First-principles data

When amorphous CaZrO3 on Ge is calculated with r2SCAN with hybrid band edges (remark: a learned potential made the glass; this method failed its lab check), the electron barrier is 2.58 eV and the hole barrier is 2.653 eV. We ran r2SCAN+rVV10 with HSE06 band edges on a PdCoO$_{2}$ (01-12)/SrN$_{6}$ (011) Schottky contact (remark: this method failed a lab check: a barrier's change between two metals on one substrate) and found that its electron barrier is 2.66 eV and its hole barrier is 2.25 eV. We ran r2SCAN with HSE06 band edges on the ZnO (0001)–ZrNi interface (remark: this method failed its lab check) and found that its electron barrier is -0.73 eV and its hole barrier is 3.23 eV. We ran r2SCAN+rVV10 with HSE06 band edges on Sb (01-12)/single-layer MoSSe (Se side down) (remark: this method failed a lab check: a barrier's change between two contacts, against spectra) and found that its electron barrier is 0.708 eV and its hole barrier is 1.24 eV. When a Nb (110)/BaTe$_{3}$ (100) Schottky contact is calculated with r2SCAN+rVV10 with HSE06 band edges (remark: this method failed a lab check: a barrier's change between two metals on one substrate), the electron barrier is 1.06 eV and the hole barrier is 0.32 eV. When the SiGe (001)–Fe interface is calculated with r2SCAN with HSE06 band edges, the electron barrier is 0.68 eV and the hole barrier is 0.36 eV. We ran r2SCAN with HSE06 band edges on the Ge (110)–VIr interface (remark: this method failed its lab check) and found that its electron barrier is 0.59 eV and its hole barrier is 0.06 eV. When Zn in place of Ga at the interface of TiN(111) on GaN(10-10) (3.03×10¹⁴ per cm²) is calculated with DFT (r2SCAN) (remark: a lone dopant may differ; an idealized interface; this method failed its lab check on Si and Ge), the electron barrier is 1.31 eV and the hole barrier is 1.04 eV. When PtIn2 on 3C-SiC(110) is calculated with r2SCAN with HSE06 band edges (remark: this method failed its lab check), the electron barrier is 0.92 eV and the hole barrier is 1.31 eV. We ran r2SCAN with HSE06 band edges on the ZnO (0001)–RuGa interface (remark: this method failed its lab check) and found that its electron barrier is -0.29 eV and its hole barrier is 2.79 eV. We ran r2SCAN+rVV10 with HSE06 band edges on an IrGe$_{4}$ (0001)/K$_{2}$S (111) Schottky contact (remark: this method failed a lab check: a barrier's change between two metals on one substrate) and found that its electron barrier is 1.77 eV and its hole barrier is 1.59 eV. When a NiAl (110)/Cu$_{3}$AsS$_{4}$ (010) Schottky contact is calculated with r2SCAN+rVV10 with HSE06 band edges (remark: this method failed a lab check: a barrier's change between two metals on one substrate), the electron barrier is 0.49 eV and the hole barrier is 0.48 eV. We ran r2SCAN with hybrid band edges on single-layer WS$_{2}$ with an amorphous Ga$_{0.8}$Ta$_{0.2}$O$_{1.7}$ overlayer (remark: a learned potential made the glass; this method failed its lab check) and found that its electron barrier is 0.358 eV and its hole barrier is 3.028 eV. When Zn(0001) on YAlO3(100) (orthorhombic perovskite structure) is calculated with r2SCAN+rVV10 with HSE06 band edges, the electron barrier is 3.11 eV. When Ge in place of Si at the interface of NiSi2(110) on Si(110) (1.59×10¹⁴ per cm²) is calculated with DFT (r2SCAN) (remark: an idealized interface; this method failed its lab check), the electron barrier is 0.33 eV and the hole barrier is 0.45 eV. When La_Ti substitutional defect at the Si(001)/C49-TiSi$_{2}$(010) interface (sheet concentration of 1.69×10¹⁴ atoms/cm²) is calculated with hybrid DFT (HSE06) (remark: a lone dopant may differ; an idealized interface; the same calculation in r2SCAN failed its lab check), the electron barrier is 0.49 eV and the hole barrier is 0.66 eV. We ran r2SCAN+rVV10 with HSE06 band edges on an Os (0001) coating on SiO$_{2}$ (001) (α-cristobalite structure) and found that its electron barrier is 3.59 eV. When Sn on β-Ga2O3(100) is calculated with r2SCAN with HSE06 band edges (remark: this method failed its lab check), the electron barrier is 0.72 eV and the hole barrier is 3.47 eV. We ran r2SCAN with HSE06 band edges on the Ga$_{2}$AsP (001)–MoNi$_{4}$ interface (remark: this method failed its lab check) and found that its electron barrier is 1.17 eV and its hole barrier is 0.63 eV. When VH2 on 4H-SiC(0001) is calculated with r2SCAN with HSE06 band edges (remark: this method failed its lab check), the electron barrier is 0.52 eV and the hole barrier is 2.62 eV. When the AlSb (110)–Nb$_{3}$Ga interface is calculated with r2SCAN with HSE06 band edges (remark: this method failed its lab check), the electron barrier is 0.75 eV and the hole barrier is 0.82 eV. We ran r2SCAN+rVV10 with HSE06 band edges on I4/mmm Gd2BiO2(103) on P212121 BaGeO3(001) (remark: this method failed a lab check: a barrier's change between two metals on one substrate; 4f levels left out) and found that its electron barrier is 0.06 eV and its hole barrier is 5.44 eV. When the AlGaAs$_{2}$ (001)–Ru$_{2}$B$_{3}$ interface is calculated with r2SCAN with HSE06 band edges (remark: this method failed its lab check), the electron barrier is 0.82 eV and the hole barrier is 0.92 eV. We ran r2SCAN+rVV10 with HSE06 band edges on Pnma NiSi(001) on R-3c RhF3(01-12) (remark: this method failed a lab check: a barrier's change between two metals on one substrate) and found that its electron barrier is 1.52 eV and its hole barrier is 1.68 eV. When a Pt$_{3}$Sn (111) coating on Hf-terminated SrHfO$_{3}$ (010) (orthorhombic perovskite structure) is calculated with r2SCAN+rVV10 with HSE06 band edges, the electron barrier is 3.32 eV. When the 3C-SiC (110)–Ta$_{2}$Se interface is calculated with r2SCAN with HSE06 band edges (remark: this method failed its lab check), the electron barrier is 0.00 eV and the hole barrier is 2.22 eV. When AlGaAs$_{2}$ with an amorphous Al$_{2}$O$_{3}$ overlayer is calculated with r2SCAN with hybrid band edges (remark: a learned potential made the glass; this method failed its lab check), the electron barrier is 1.497 eV and the hole barrier is 4.017 eV. We ran r2SCAN+rVV10 with HSE06 band edges on a Ni$_{3}$Se$_{2}$ (10-11)/Ga$_{2}$AsP (100) [zincblende (110)] Schottky contact (remark: this method failed a lab check: a barrier's change between two metals on one substrate) and found that its electron barrier is 1.21 eV and its hole barrier is 0.55 eV. When P42/mnm IrO2(110) on Fm-3m MgO(100) is calculated with r2SCAN+rVV10 with HSE06 band edges (remark: this method failed a lab check: a barrier's change between two metals on one substrate), the electron barrier is 4.48 eV and the hole barrier is 2.21 eV. We ran r2SCAN+rVV10 with HSE06 band edges on a TiRu (100)/PbF$_{4}$ (001) Schottky contact (remark: this method failed a lab check: a barrier's change between two metals on one substrate) and found that its electron barrier is 0.00 eV and its hole barrier is 3.75 eV. When Mg5Ga2 on 4H-SiC(0001) is calculated with r2SCAN with HSE06 band edges (remark: this method failed its lab check), the electron barrier is 1.13 eV and the hole barrier is 2.00 eV. When Ga$_{2}$AsP with an amorphous Hf$_{0.9}$Si$_{0.1}$O$_{2}$ overlayer is calculated with r2SCAN with hybrid band edges (remark: a learned potential made the glass; this method failed its lab check), the electron barrier is 1.843 eV and the hole barrier is 2.821 eV.